gas-phase dissociative ionization e⁻ + Si(tBu)F3 → Si(tBu)F2⁺ + F + 2 e⁻ by B2GP-PLYP-D3(BJ)//ωB97X-D3(BJ) (remark: not checked against measurements) -> thermochemical threshold Eth(0 K) 14.22 eV